First-principles data

tungsten molybdenum nitride (WMo₂N₃) [P3̄m1], +3% equibiaxial strain in (0001), other strain components zero by PBEsol => electronic DOS in a window of about ±0.4 eV centered on the Fermi energy 0.484 states/eV per atom, energy relative to the unstrained structure 43.79 meV/atom, mean in-plane stress σ∥ (positive = tensile) 22.33 GPa